Calculated properties

a single Fe adatom at an A step (with a square microfacet) of Pd(111) by transition-state theory on PBEsol (remark: the same calculation in r2SCAN+rVV10 missed its lab check on barriers; the adatom is metastable, as it's lower once it enters or rearranges the surface; only a scale, as the barrier is under 3 kT) → terrace hopping rate per path at 400 °C 2.9e+11 s⁻¹